* Nb2SSeTi2 (space group Imma): r2SCAN+D3(BJ) a-axis length 4.698 Å, lattice constant b 4.706 Å, cell parameter along the c axis 19.02 Å, density ρ 6.203 g/cm^3, average nearest-neighbor distance ⟨dNN⟩ 2.565 Å, shortest Nb–neighbor distance in the first coordination shell 2.578 Å
* B6GaMn2 (space group R-3m), with the lattice vectors of Al2GaB6: DFT-HSE06 net magnetic moment μ 0.9 Bohr magnetons per atom